- LuCu$_2$O$_4$(110) slab (I4$_1$/a), terminated by O over 2 Cu, from the bulk band edges: r²SCAN VBM depth below vacuum 5.82 eV
- ZnMn2F6 (P42/mnm), (100) surface, ending in 3 F over ZnMn2, from the bulk band edges: HSE VBM depth below vacuum 8.02 eV
- rhombohedral La$_2$NiMnO$_6$(10$\bar{1}$4) slab (R$\bar{3}$), terminated by 2 O over La$_2$NiMnO$_2$, from the bulk band edges: HSE VBM depth below vacuum 6.57 eV
- Ba$_6$Mg$_7$F$_{26}$(011) slab (Immm), terminated by BaF$_2$ over F, BaF$_2$ and Mg, from the bulk band edges: HSE VBM depth below vacuum 8.47 eV
- ordered Mg$_{0.2}$Cd$_{0.8}$Se(01$\bar{1}$20) slab (R3m), terminated by MgCd$_4$Se$_5$ over MgCd$_4$Se$_5$, from the bulk band edges: HSE VBM depth below vacuum 6.28 eV
- Gd$_2$OSe$_2$(100) slab (Pnma), terminated by Se over Gd, from the bulk band edges: HSE VBM depth below vacuum 5.51 eV
- ZnB₂O₄ (zinc metaborate) (C2/c), (010) surface plane, top layer 2 O, then Zn and 2 B, from the bulk band edges: r²SCAN VBM depth below vacuum 8.21 eV
- Li2CuO2 (Immm), (101) surface, ending in Cu over Li, from the bulk band edges: r²SCAN VBM depth below vacuum 4.70 eV
- Aurivillius-phase Bi$_2$W$_2$O$_9$(100) slab (Pbcn), terminated by half a layer of O over O and W, from the bulk band edges: r²SCAN VBM depth below vacuum 8.26 eV
- BaGe$_7$P$_{12}$(11$\bar{2}$0) slab (R$\bar{3}$), terminated by half a layer of BaGe over P, from the bulk band edges: HSE VBM depth below vacuum 4.80 eV
- Zn$_3$TeSe$_2$(101) slab (Cc), terminated by Zn over ZnTeSe$_2$, from the bulk band edges: HSE VBM depth below vacuum 5.94 eV
- Pb2MoO5 (C2/m), (11-1) surface, ending in Pb over O, from the bulk band edges: r²SCAN VBM depth below vacuum 5.16 eV
- Sr3MoN4 (C2/c), (110) surface, ending in half a plane of N over N, from the bulk band edges: HSE VBM depth below vacuum 4.99 eV
- Rb2ZnI4 (P21/m), (011) surface, ending in Rb over I, from the bulk band edges: r²SCAN+rVV10 VBM depth below vacuum 5.66 eV
- KLi$_3$GeO$_4$(001) slab (P$\bar{1}$), terminated by O over O and Li, from the bulk band edges: r²SCAN VBM depth below vacuum 6.08 eV
- K$_2$FeP$_2$O$_7$(001) slab (P$\bar{4}$2$_1$m), terminated by 2 K over 2 O, from the bulk band edges: HSE VBM depth below vacuum 2.87 eV
- Sr2ZnHfS5 (Cmc21), (100) surface, ending in Sr2ZnHfS5 over Sr2ZnHfS5, from the bulk band edges: HSE VBM depth below vacuum 5.62 eV
- ordered Ga$_{0.5}$Al$_{0.5}$Sb(01$\bar{1}$8) slab (R3m), terminated by GaAlSb$_2$ over GaAlSb$_2$, from the bulk band edges: HSE VBM depth below vacuum 4.98 eV
- BaAg$_2$SnSe$_4$(010) slab (I222), terminated by 2 Se over BaAg$_2$Sn, from the bulk band edges: HSE VBM depth below vacuum 5.06 eV
- olivine-type CaYGaO4 (Pnma), (100) surface, ending in GaO over 2 O, from the bulk band edges: HSE VBM depth below vacuum 7.68 eV
- LaZnAsO(10$\bar{1}$1) slab (R$\bar{3}$m), terminated by Zn over As and O, from the bulk band edges: HSE VBM depth below vacuum 4.06 eV
- CuGaTeSe(110) slab (I2$_1$2$_1$2$_1$), terminated by CuGaTe$_2$ over CuGaSe$_2$, from the bulk band edges: HSE VBM depth below vacuum 5.34 eV
- CuCrP$_2$Se$_6$(001) slab (C2), terminated by 3 Se over P, from the bulk band edges: r²SCAN+rVV10 VBM depth below vacuum 5.11 eV
- FeAuF$_6$(11$\bar{2}$0) slab (R$\bar{3}$), terminated by F over F and F, from the bulk band edges: HSE VBM depth below vacuum 10.02 eV